Simulation summary

Calculations on a B dopant on a C site (4-fold site) in WSiC2 (R3m, no. 160) (on 1 of 14 sublattice sites) with PBE yield a near-Fermi-level density of states (DOS, window half-width ≈ 0.4 eV) of 0.403 states/eV per atom.
With PBE, we obtain for a Zn dopant on an Al site (next to 8 Al, 1 Nb, 1 Ta and 2 Ti) in TiTaNbAl9 (Fmm2, no. 42) (on 1 of 27 sublattice sites) a near-Fermi-level density of states (DOS, window half-width ≈ 0.4 eV) of 0.299 states/eV per atom.
Calculations on TiAlO3 (R-3, no. 148) with PBE yield a near-Fermi-level density of states (DOS, window half-width ≈ 0.4 eV) of 0.335 states/eV per atom, a spin polarisation in the vicinity of the Fermi level of 83.37 % and a largest single-site spin moment (m_max) of 0.651 μB.
Calculations on Br substituting for Se (site 5 of 6) in HfZrTiSe6 (P3m1) (16.7% Br) with r²SCAN yield a near-Fermi-level density of states (DOS, window half-width ≈ 0.4 eV) of 0.305 states/eV per atom.
With PBE+D3, we obtain for SrLi (Pm-3m) a near-Fermi-level density of states (DOS, window half-width ≈ 0.4 eV) of 0.962 states/eV per atom, a Drude plasma energy ħω_p averaged over directions of 4.616 eV, a direction-averaged ρλ of 12.77 10⁻¹⁶ Ω m² and an enthalpy of mixing ΔH_mix with respect to pure Im-3m strontium and Im-3m lithium of -31.04 meV atom⁻¹.
With PBE, we obtain for a Zr dopant on a Ti site in TiTaSi4 (P2/c, no. 13) (25% Zr substitution) a near-Fermi-level density of states (DOS, window half-width ≈ 0.4 eV) of 0.274 states/eV per atom.
Calculations on Nb3MoO6 (R3) with PBEsol yield a near-Fermi-level density of states (DOS, window half-width ≈ 0.4 eV) of 0.583 states/eV per atom.
Calculations on a neutral Ac monovacancy in Ac3In (P63/mmc, no. 194) (24-atom supercell) with r2SCAN+D3(BJ) yield a near-Fermi-level density of states (DOS, window half-width ≈ 0.4 eV) of 1.004 states/eV per atom.